Calculated properties

The (11-20) surface of α-Ti (P63/mmc) (8.8 Å film) was studied in PBE (remark: doubtful), where its electronic DOS in a window of about ±0.2 eV centered on the Fermi energy equals 1.104 states/eV per atom. Within RPBE, the (1 0 0) surface of PtNiSi<sub>2</sub> (Pmn2<sub>1</sub>) (7.0 Å slab) is found to have an electronic DOS in a window of about ±0.2 eV centered on the Fermi energy of 0.441 states/eV per atom. Within PBEsol, the (0 1 0) surface of PdNiSi<sub>2</sub> (Pmn2<sub>1</sub>) (5.4 Å slab) is found to have an electronic DOS in a window of about ±0.2 eV centered on the Fermi energy of 0.663 states/eV per atom. The (1 0 0) surface of IrCo<sub>2</sub>Ni (P2<sub>1</sub>/m) (15.4 Å slab) was studied in PBE, where its electronic DOS in a window of about ±0.2 eV centered on the Fermi energy equals 1.252 states/eV per atom, its spin polarization around the Fermi energy equals -40.73 % and its highest spin magnetic moment among all atomic sites equals 2.026 Bohr magnetons.